SiO2 [P-1, triclinic], neutral native oxygen interstitial (O_i), 36-atom cell, O-rich growth conditions by LAK (remark: doubtful: it includes the strain energy of another functional's geometry) → formation enthalpy 2.11 eV